According to PET-OMat-S (machine-learned potential), hexagonal MnCoGe has a formation energy of -0.21 eV per atom. According to LDA, W3GeSi2 (P4/mmm) (remark: doubtful: it includes the strain energy of another functional's geometry) has a formation energy of 0.16 eV per atom. According to vdW-DF2, ScHfGa6 (P4/mmm) has a formation energy of -0.20 eV per atom. According to r²SCAN, MoW3O12 (P4) has a formation energy of -2.24 eV per atom. At the r2SCAN+SOC level, Cu2HgIn2Se5 (Cm) shows a formation energy of -0.50 eV per atom. According to WC, Rb4BeP2 (R-3m) (remark: doubtful: it includes the strain energy of another functional's geometry) has a formation energy of -0.35 eV per atom. According to r2SCAN-L, Ru2IrNi2Al5 (P4mm) (remark: doubtful: it includes the strain energy of another functional's geometry) has a formation energy of -0.74 eV per atom. At the r2SCAN+D3(BJ)-ATM level, SrCaBi2O6 (R3) shows a formation energy of -2.05 eV per atom. According to HSE06, InGaP2O8 (C2) has a formation energy of -2.15 eV per atom. According to r2SCAN+rVV10, CaZrCu2 (P4/mmm) (remark: doubtful: it includes the strain energy of another functional's geometry) has a formation energy of -0.06 eV per atom. At the MS2 level, NaCaSeCl (R3m) shows a formation energy of -1.95 eV per atom. In the lab, RbBrCl2 (phase not stated) shows a formation enthalpy of -116.2 kcal/mol (298 K). According to vdW-DF-cx, RbBrCl2 (R-3m) has a formation energy of -1.40 eV per atom.